Computed values

When 4H-SiC, doped with 10^19.2 cm⁻³ Al, grown at 1600 °C with anion share 1 is calculated with VASP (PBEsol with hybrid band edges), the log10 of the holes per cm³ is 16.80, the log10 of the compensating charge per cm³ is 15.95 and the supersaturation is -0.162 eV.
When Na-doped SnSe (10^19.77 cm⁻³) grown at 590 °C with an anion share of 1 is calculated with HSE (33% exact exchange) defect energies in mass action, the log10 of the holes per cm³ is 19.79, the log10 of the compensating charge per cm³ is 16.31 and the supersaturation is -0.0331 eV.
When SnS, doped with 10^18.3 cm⁻³ Na, grown at 350 °C with anion share 1 is calculated with VASP (PBEsol with hybrid band edges), the log10 of the holes per cm³ is 18.68, the acceptor level is 0.00140 eV and the supersaturation is -0.367 eV.
We ran VASP (PBEsol) on WS2, doped with 10^17.4 cm⁻³ Nb, grown at 650 °C with anion share 0.3 and found that its log10 of the holes per cm³ is 17.10, its acceptor level is 0.110 eV and its supersaturation is -0.977 eV.
We ran VASP (PBEsol with hybrid band edges) on zinc-doped GaAs with a dopant concentration of 10^16.4 cm⁻³, annealed at 400 °C after growth at 600 °C, an anion share of 0.2 and a hydrogen partial pressure of 10^−1 bar and found that its log10 of the holes per cm³ is 16.39, its acceptor level is 0.0223 eV, its log10 of the solubility per cm³ is 18.92 and its supersaturation is -0.873 eV.
We ran VASP (PBEsol with hybrid band edges) on Nb-doped WSe2 (10^20.52 cm⁻³) grown at 800 °C with an anion share of 1 and found that its log10 of the holes per cm³ is 20.52, its acceptor level is 0.139 eV and its supersaturation is 0.198 eV.
We ran HSE (25% exact exchange in Si, 33% in Ge) defect energies with mass action on 1200 °C-grown Si with 10^19.84/cm³ Ga doping and 10^19.6/cm³ As co-doping and found that its log10 of the holes per cm³ is 19.47, its log10 of the solubility per cm³ is 20.17 and its supersaturation is -0.137 eV.
When GaSe, doped with 10^17.5 cm⁻³ Mg, grown at 700 °C with anion share 1 is calculated with our DFT code (r2SCAN), the log10 of the holes per cm³ is 16.99, the acceptor level is 0.142 eV, the log10 of the solubility per cm³ is 16.15 and the supersaturation is 0.383 eV.
When beryllium-doped GaAs with a dopant concentration of 10^18.2 cm⁻³, annealed at 400 °C after growth at 550 °C, an anion share of 0.55 and a hydrogen partial pressure of 10^−1 bar is calculated with HSE (33% exact exchange) defect energies in mass action, the log10 of the holes per cm³ is 18.20 and the supersaturation is -0.440 eV.
When Mg-doped GaAs (10^18.3 cm⁻³) grown at 800 °C with an anion share of 0.45 is calculated with VASP (PBEsol with hybrid band edges), the log10 of the holes per cm³ is 18.30, the acceptor level is 0.0203 eV, the log10 of the compensating charge per cm³ is 15.1 and the supersaturation is -0.140 eV.
We ran our DFT code (r2SCAN) on 10^19.75 cm⁻³ Ga-doped germanium grown at a temperature of 900 °C and found that its log10 of the holes per cm³ is 19.75, its acceptor level is 0.00847 eV and its supersaturation is -0.816 eV.
When 10^18.8 cm⁻³ Be-doped CuGaSe2 from growth at 650 °C, Cu share 1 and anion share 1 is calculated with HSE (33% exact exchange) defect energies with mass action, the log10 of the holes per cm³ is 19.15, the log10 of the compensating charge per cm³ is 16.75 and the supersaturation is -0.336 eV.